Calculated properties

| Compound | Symmetry | Functional | Calculated smallest direct gap [eV] |
|---|---|---|---|
| alpha-platinum dioxide | P-3m1, No. 164 | rVV10 | 1.806 |